Computed values

* 4H-SiC, interstitial Co atom, 4H stacking, charge +1, 2 unpaired electrons, free carriers not scattering phonons, defect concentration 1×10²⁰ /cm³: PBEsol (partly with r²SCAN force constants) + T-matrix and Boltzmann transport (remark: the same calculation in r2SCAN missed its lab check on dopants that give free carriers; the defect's scattering is probably a little low; leaves out scattering by the defect's spin or reorientation) in-plane (⊥ c) lattice thermal conductivity at room temperature 187 W m-1 K-1, lattice thermal conductivity along the c axis at room temperature 164 W m-1 K-1